{"compound": "tetragonal Sr2CuTeO6", "space_group": "I4/m, tetragonal", "system": "(001) slab, top layer a half layer of Sr, then O", "method": "DFT (r2SCAN)", "surface LUMO depth below the bulk conduction band minimum [eV]": 0.17, "direction-averaged surface stress (tensile positive) [N/m]": -0.7}
{"compound": "cubic Ca3AsN", "system": "(210) slab, top layer a half layer of CaAs, then Ca2N", "method": "DFT (r2SCAN)", "surface LUMO depth below the bulk conduction band minimum [eV]": 0.33, "direction-averaged surface stress (tensile positive) [N/m]": 0.4}
{"compound": "tetragonal ordered GaSb0.5P0.5", "space_group": "I-42d, tetragonal", "system": "(001) slab, top layer a half layer of Ga, then SbP", "method": "DFT (r2SCAN)", "surface LUMO depth below the bulk conduction band minimum [eV]": 0.44, "direction-averaged surface stress (tensile positive) [N/m]": 0.2}
{"compound": "chalcopyrite MgSiAs2", "space_group": "I-42d, tetragonal", "system": "(110) slab, top layer As, then MgSi", "method": "DFT (r2SCAN)", "surface LUMO depth below the bulk conduction band minimum [eV]": 0.43, "direction-averaged surface stress (tensile positive) [N/m]": 0.8}